Simulation summary

Task: estimate the transition-state theory on rev-vdW-DF2//r2SCAN+rVV10 result for the reaction [C4H9S]* + HfCp(OMe)3 → OMe* + [C4H9S]Hf(C5H5)(OMe)2 (HfCp(OMe)3 = (cyclopentadienyl)trimethoxohafnium) at a full inhibitor layer of butanethiol (bound by BuSH → C4H9S* + ½ H2; 5.7 per nm²) on bare Ru(0001) (1.57 nm² cell, gas at 10 Pa) (remark: not checked against measurements; from a constrained structure, not a true saddle; with estimated vibrations).
Answer: log k (base 10, k in s⁻¹) for the surface reaction from the adsorbed state at 250 °C -56.2

Q: What does r²SCAN give for a Ga atom (bonded to 5 O; 3.89 Å from the defect) at an O vacancy (charge 0; the missing O was bonded to 2 In and 2 Zn; nearest metals In at 1.7 Å, Zn at 1.9 Å, In at 2.1 Å, Zn at 2.1 Å and Ga at 3.4 Å) in underdense amorphous InGaZnO4 of density 5.24 g/cm³ (remark: not checked against measurements; a learned potential made the glass; with the core hole its sign may differ)?
A: The initial-state Ga 1s binding energy relative to the average for gallium in the defect-free film is -0.14 eV and the initial-state contribution to the Ga 1s binding energy shift, referenced to the same atom with no defect present is -0.03 eV.

Task: estimate the PBE0-D3(BJ)//ωB97X-D3(BJ) result for the neutral H loss channel in DEA to gaseous C2H5F leaving CH2FCH2⁻ as a loosely bound complex (parent molecule: fluoroethane) (remark: not checked against measurements).
Answer: 0 K thermochemical limit for the reaction 2.62 eV

Task: estimate the r2SCAN+rVV10 result for single Mg atom on freestanding 1T-SnS2 monolayer with one S vacancy in the top S layer (most stable binding configuration) (remark: a lower state that displaces an atom of the sheet isn't counted).
Answer: z (mid-plane of the sheet = 0) 0.10 angstrom, net atomic charge of Mg from Bader analysis 1.68 e, Mg magnetic moment (Hirshfeld) 0.00 μB, total spin moment M_tot 0 μB and nearest-neighbor Mg–S distance 2.48 angstrom

Task: estimate the detailed balance with unit sticking on r2SCAN+rVV10//rev-vdW-DF2 result for Ni(iPr-amd)2 adsorbed on Ni/Si-terminated NiSi(111) (iPr-amd: N,N'-diisopropylacetamidinate) (remark: the same calculation in rev-vdW-DF2 missed its lab check on binding energies).
Answer: log10 of the thermal desorption rate constant k_des in s⁻¹ at 200 °C -19.1, log10 of the thermal desorption rate constant k_des in s⁻¹ at 300 °C -12.0 and log10 of the thermal desorption rate constant k_des in s⁻¹ at 400 °C -7.0

Q: What does optB88-vdW//r2SCAN+rVV10 give for the reaction MoCl5 → MoCl4* + Cl* at a full inhibitor layer of trimethoxy(propyl)silane (bound by Si(nPr)(OMe)3 → SiC5H13O2* + CH2O* + ½ H2; 2.0 per nm²) on clean (110) facet of W (1.48 nm² supercell) (remark: not checked against measurements; the reference layer relaxed to a lower form)?
A: The E(adsorbed products) − E(separated reactants) is -1.86 eV.

Q: What does RPBE ΔSCF on r2SCAN+rVV10 geometries give for a surface Ir atom (bonded to 9 Ir, and to Cl and Hf of the adsorbate; 0.1 Å above the adsorbate-free surface's top heavy atom) beside the adsorbed product of the step HfCl4 → HfCl3* + Cl* on uncovered (111) face of iridium (surface coverage 0.98 nm⁻²) (remark: its lab check passed, but had no case like this; the product may have lower forms)?
A: The Ir 4f7/2 binding energy (referenced to the Fermi level, calibrated to one measured line) is 60.46 eV and the Ir 4f7/2 CLS relative to the substrate component is -0.34 eV.

Task: estimate the B2GP-PLYP-D3(BJ)//ωB97X-D3(BJ) result for the gas-phase dissociative electron attachment e⁻ + SiMe2(NMe2)2 → SiMe2(NMe2) + NMe2⁻ (remark: not checked against measurements).
Answer: 0 K thermochemical limit for the reaction 3.62 eV

Q: What does r2SCAN ΔSCF give for a Zn atom (neighbours O at 1.91, 1.94 and 1.95 Å; H at 1.70 Å; nearest metal In at 2.87 Å; 1.7 Å from the defect) at an O vacancy holding one H (charge -1; as H on metal; the missing O was bonded to 2 In and 2 Zn; nearest metals Zn at 1.9 Å, Zn at 2.0 Å, In at 2.2 Å, In at 2.4 Å and Zn at 3.3 Å) in amorphous In-Zn oxide (In:Zn = 1:2) (remark: not checked against measurements; a learned potential made the glass; it may ionize in a larger cell; metals trap two of the electrons, and in HSE06 such forms are almost never as stable as charge +1; without the cell's charged background, about 0.2 eV higher per unit of positive charge)?
A: The Zn 2p core-level binding energy shift relative to the Zn average in the defect-free film is 0.20 eV.

Task: estimate the r²SCAN result for a Zn atom (bonded to 4 O; 3.47 Å from the defect) at an O vacancy holding one H (charge +1; as H on metal; the missing O was bonded to 1 In, 1 Ga and 2 Zn; nearest metals Zn at 1.9 Å, Ga at 1.9 Å, In at 2.2 Å, Zn at 2.4 Å and In at 3.4 Å) in non-crystalline In–Ga–Zn oxide with [In]:[Ga]:[Zn] = 1:1:2 (remark: such values missed their lab check; a learned potential made the glass).
Answer: QCC C_Q for Zn-67 27.4 MHz and EFG tensor asymmetry 0.32

Q: What does r²SCAN give for the (120) twinning boundary of C54 TiSi2 (with c the longest axis and a the shortest) (remark: a lower structure may exist)?
A: The nearest-neighbour Si–Si spacing (minimum) is 2.32 angstrom, the nearest-neighbor Si-Ti distance (shortest) is 2.41 angstrom and the nearest-neighbour Ti–Ti spacing (minimum) is 2.95 angstrom.

Q: What does scalar-relativistic PBE0 give for an isolated pair of neutral H and Ag atoms (lowest electronic state found, head-on collision, by centre-of-mass energy) (remark: not checked against measurements)?
A: The distance of closest approach at 1000 eV is 0.1944 angstrom and the distance of closest approach at 3000 eV is 0.1044 angstrom.

Q: What does HSE06 on r2SCAN geometries give for an O atom (bonded to 2 In and 2 Ga; to 2 In and 1 Ga without the defect; 3.33 Å from the defect) at an O vacancy (charge 0; the missing O was bonded to 2 In and 2 Zn; nearest metals In at 1.3 Å, In at 1.8 Å, Zn at 2.3 Å, Zn at 2.7 Å and Ga at 3.5 Å) in non-crystalline In–Ga–Zn oxide with [In]:[Ga]:[Zn] = 2:1:1 (remark: such values missed their lab check; a learned potential made the glass; includes a lasting rearrangement of the glass)?
A: The electric quadrupole coupling constant C_Q of the O-17 nucleus is -2.33 MHz.

Task: estimate the HSE06 + Boltzmann transport with a constant mean free path result for epsilon1-tricopper germanide (Pmmn) (DFT-r2SCAN optimised structure, a_0 < c_0 < b_0) (remark: the same calculation in r2SCAN missed its lab check).
Answer: weak-field ordinary Hall coefficient at 295 K with the magnetic field along the a axis 1.37 ×10⁻¹⁰ m³/C, weak-field ordinary Hall coefficient at 295 K with the magnetic field along the b axis 0.708 ×10⁻¹⁰ m³/C, normal Hall coefficient at 295 K in a weak magnetic field parallel to c (negative for n-type conduction) 1.19 ×10⁻¹⁰ m³/C and direction-averaged initial slope dρ_H/dB of the ordinary Hall resistivity at 295 K (negative if electron-like) 1.09 ×10⁻¹⁰ m³/C

Q: What does PBE0-D3(BJ)//ωB97X-D3(BJ) give for the reactant complex of the gas-phase abstraction Ru(PhEt)(chd) + OH → Ru(cyclo[C(CHCH3)CHCHCHCHCH])(chd) + H2O (doublet; PhEt: ethylbenzene, chd: 1,3-cyclohexadiene) (remark: not checked against measurements)?
A: The ΔH(298 K) relative to separated reactants is -131.9 kJ mol⁻¹.

Task: estimate the ωB97X-D3(BJ) result for gaseous RhCp⁻ (quartet, anion of: (cyclopentadienyl)rhodium).
Answer: Rh–C distance (center to ligand) 2.313 angstrom

Q: What does r2SCAN-D4//ωB97X-D3(BJ) give for the gas-phase oxidative addition Ir(acac)(cod) + NH3 → IrH(acac)(NH2)(cod) (acac: acetylacetonate, cod: 1,5-cyclooctadiene) (remark: the same calculation in ωB97M-V missed its lab check on transition metals' reaction enthalpies; a species has a lower, rearranged form)?
A: The molar reaction enthalpy Δ_rH at T = 298 K is 40.0 kJ mol⁻¹.

Task: estimate the transition-state theory on ωB97M-V//r2SCAN+rVV10 result for the reaction O-H* + SiH2Cl2 → O-SiH2Cl* + HCl on a-Al2O3 with a surface OH coverage of 7.2 per nm² (1.11 nm² slab cell, gas phase at 10 Pa) (remark: not checked against measurements; one patch of a glass that a learned potential made; other bonds change too; the slab has a lower form).
Answer: Arrhenius activation energy for desorption of the gaseous product at 250 °C 0.37 eV and log10(k_des/s⁻¹) of the gaseous product at 250 °C 11.5

Task: estimate the GGA-PBEsol result for the nonpolar Pbcn phase of HfO2 with 6.25% of the cations replaced by Y, 3.12% by Ti and 1.56% of the O atoms removed for charge neutrality (zero pressure, one Hf29Y2TiO63 SQS) (remark: not checked against measurements).
Answer: smallest pseudocubic lattice constant 4.943 angstrom, median of the three pseudocubic lattice parameters 5.209 angstrom and largest of the three pseudocubic cell lengths 5.685 angstrom

Task: estimate the r²SCAN result for a free-standing 0.66 nm thick (111) film of Rh (Fm-3m) (3 atomic layers, 300 K, current along [10-1], by projection on atomic spheres).
Answer: layer-resolved ballistic conductance fraction (layer 1 from the top) 32.8 % and layer-resolved ballistic conductance fraction (layer 2 from the top) 34.3 %

Q: What does LAK on r2SCAN geometries give for an O atom (neighbours Ga at 1.84 Å (which has 3 O), Zn at 1.92 Å (4 O), Zn at 2.16 Å (4 O); 3.21 Å from the defect) at an O vacancy (charge +1; the missing O was bonded to 1 Ga and 3 Zn; nearest metals Ga at 1.6 Å, Zn at 2.3 Å, Zn at 2.4 Å, Zn at 2.5 Å and Ga at 3.5 Å) in a-GaZnO (Ga:Zn = 1:2) (remark: not checked against measurements; a learned potential made the glass; this form is never the stable one in HSE06)?
A: The one-third of the trace of the ¹⁷O hyperfine tensor is -39.7 MHz, the smallest-magnitude ¹⁷O A-tensor principal component is -27.4 MHz, the intermediate-magnitude principal component of the oxygen-17 hyperfine interaction is -28.0 MHz and the largest-magnitude ¹⁷O A-tensor principal component is -63.9 MHz.

Task: estimate the RPBE//r2SCAN+rVV10 result for the ligand transfer F* + Al(CH3)3 → CH3* + AlF(CH3)2, which hands CH3 to the added Zr atom (originally bonded to 6 F) on β-ZrF4(100) with one added ZrF4 unit (1.54 nm² cell) (remark: r2SCAN+rVV10 missed its lab check on barriers; a lower path may exist; the product has a lower form).
Answer: maximum energy climb along the path through desorption, from any state to a later one 1.54 eV

Q: What does GGA-PBEsol give for selenium-substituted ZnO in the wurtzite structure at an anion-site concentration of 8.33% (Zn48O44Se4 periodic cell, no epitaxial constraint, relaxed lattice, free of domain walls) (remark: the same calculation in r2SCAN+rVV10 missed its lab check)?
A: The d33 is 11.4 pm/V, the d31 is -5.8 pm/V, the d15 is -13.2 pm/V and the effective piezoelectric coefficient d33,f of a clamped film along c is 5.87 pm/V.

Q: What does ωB97M-V//r2SCAN+rVV10 give for AlCl3 adsorbed on Si(100)-(2×1), with one H on each dimer atom (coverage 0.85 per nm², intact) (remark: not checked against measurements)?
A: The E_ad referenced to 0.5 Al2Cl6 is -0.12 eV.